Simulation summary

At the GGA-PBEsol level, a substitutional ruthenium impurity at the cobalt site in Mn₆FeCo (space group P4/mmm) (1/4 substitution) (remark: doubtful) shows a DOS near EF (about ±0.4 eV) of 1.226 states/eV per atom, a spin polarisation in the vicinity of the Fermi level of 8.42 %, a total spin moment per cell of 2.662 μB and a max. atomic spin moment ms of 1.724 μB.